gaseous Mo(CO)4(py)⁻, doublet, anion of: tetracarbonyl(pyridine)molybdenum by ωB97X-D3(BJ) -> Hirshfeld charge q(Mo) 0.13 e, minimum Hirshfeld charge on a single CO ligand -0.31 e, highest sum of the C and O Hirshfeld charges within one carbonyl ligand -0.28 e, Hirshfeld population charge on the pyridine ligand 0.03 e, Hirshfeld spin population on the Mo atom 0.34, minimum stockholder (Hirshfeld) spin population summed over C and O of one carbonyl ligand -0.03